Calculated properties

| crystal | case | functional | remark | NQCC C_Q for ¹⁷O [MHz] | asymmetry parameter η of the electric field gradient tensor |
|---|---|---|---|---|---|
| amorphous form of InGaZnO4 | O atom (bonded to 1 In, 1 Ga and 1 Zn; 3.93 Å from the defect) at an O vacancy holding one H (charge +1; as H on metal; the missing O was bonded to 3 In and 1 Zn; nearest metals Zn at 1.8 Å, In at 2.1 Å, In at 2.4 Å, In at 2.5 Å and Ga at 3.6 Å) | r²SCAN | such values missed their lab check; a learned potential made the glass | 4.45 | 0.43 |